Simulation summary

| Formula | Space group | System | measured | Method | Electron affinity χ [eV] |
|---|---|---|---|---|---|
| Pb2Ti3O8 | C2/m | (100) surface, ending in Pb over O, from the bulk band edges | - | r²SCAN+rVV10 | 2.73 |
| Sr2GeSe2S2 | Ama2 | (110)-oriented surface, outermost layer Se, subsurface S, from the bulk band edges | - | r²SCAN+rVV10 | 3.87 |
| Zn2Ge2AsP3 | C2 | (11-1)-oriented surface, outermost layer ZnGeP2, subsurface ZnGeAsP, from the bulk band edges | - | hybrid DFT (HSE06) | 3.83 |
| spinel Sc2ZnO4 | - | (100)-oriented surface, outermost layer half a layer of Zn, subsurface Sc2O4, from the bulk band edges | - | hybrid DFT (HSE06) | 1.73 |
| Cs3NaPt2(CN)8·3H2O | C2/c | (010)-oriented surface, outermost layer Pt2C8N6, subsurface 2 N, from the bulk band edges | - | hybrid DFT (HSE06) | 3.78 |
| Al7BN8 | Cm | (010)-oriented surface, outermost layer N, subsurface Al4N2, from the bulk band edges | - | hybrid DFT (HSE06) | 1.05 |
| CoPdPt2O6 | Cmmm | (021) surface, ending in 2 O over O, from the bulk band edges | - | r²SCAN+U | 5.11 |
| C8H40N4O16P4 | P21/c | (001)-oriented surface, outermost layer H (out of HO), subsurface H, C (out of CH2O), 2 H, H (out of HN), half a layer of C, N (out of HN), 2 H, H2O (out of CH2O), O, O (out of HO) and O, from the bulk band edges | - | r²SCAN+rVV10 | -0.76 |
| NaUO5B | Pbcm | (101)-oriented surface, outermost layer 2 O (out of NaO3), subsurface O (out of OB), B (out of OB), NaO (out of NaO3) and U, from the bulk band edges | - | hybrid DFT (HSE06) | 4.10 |
| C9H7AgBF4N7 | P21/m | (100) surface, ending in 2 H over 2 H, 2 C (out of C4N2), 2 C, 2 C, 3 N, 2 H, C2N2 (out of C4N2), F and F, from the bulk band edges | - | hybrid DFT (HSE06) | 2.31 |
| Pt3Sr2O8 | R-3m | (20-25)-oriented surface, outermost layer Sr, subsurface 4 O, from the bulk band edges | - | hybrid DFT (HSE06) | 2.53 |
| B2 caesium iodide | - | (100)-oriented surface, outermost layer half a layer of Cs, subsurface I, from the bulk band edges | CsI (Pm-3m): electron affinity = 0.1 eV | hybrid DFT (HSE06) | -0.89 |
| SrCa4O5 | C2/m | (31-2) surface, ending in SrCa4O5 over SrCa4O5, from the bulk band edges | - | DFT (r2SCAN) | 0.14 |
| Cd2P2O7 (cadmium diphosphate) | P-1 | (010)-oriented surface, outermost layer half a layer of O, subsurface O, from the bulk band edges | - | hybrid DFT (HSE06) | 4.05 |
| TiP2S6 | Fdd2 | (110) surface, ending in P over half a plane of S, 3 S and P, from the bulk band edges | - | DFT (r2SCAN) | 4.66 |
| Ca2BaTe3 | P-3m1 | (10-11)-oriented surface, outermost layer half a layer of Ba, subsurface Te, from the bulk band edges | - | hybrid DFT (HSE06) | 2.23 |
| double perovskite BiYBa2O6 | - | (100)-oriented surface, outermost layer Ba2O2, subsurface YBiO4, from the bulk band edges | - | hybrid DFT (HSE06) | 1.51 |
| β-Cu4BaS3 | - | (150)-oriented surface, outermost layer half a layer of Cu, subsurface BaS3, from the bulk band edges | - | hybrid DFT (HSE06) | 3.31 |
| trigonal trimagnesium dibismuthide | - | (0001)-oriented surface, outermost layer Mg, subsurface Bi, from the bulk band edges | - | r²SCAN+rVV10 | 3.19 |
| Al4InAgSe8 | C2 | (001)-oriented surface, outermost layer AgAlSe2, subsurface AlSe, from the bulk band edges | - | r²SCAN+rVV10 | 5.52 |
| ordered Mg0.5Cd0.5Se | P-4m2 | (112)-oriented surface, outermost layer MgCdSe2, subsurface MgCdSe2, from the bulk band edges | - | hybrid DFT (HSE06) | 4.07 |
| Ga2Ag2Te3Se | C2 | (11-1)-oriented surface, outermost layer Te, subsurface AgGa, from the bulk band edges | - | hybrid DFT (HSE06) | 4.28 |
| LuGdO3 | Pnma | (001)-oriented surface, outermost layer 2 O, subsurface O, from the bulk band edges | - | DFT (r2SCAN) | 1.23 |
| TiMgN2 | I41/amd | (001)-oriented surface, outermost layer N, subsurface MgTi, from the bulk band edges | - | hybrid DFT (HSE06) | 4.07 |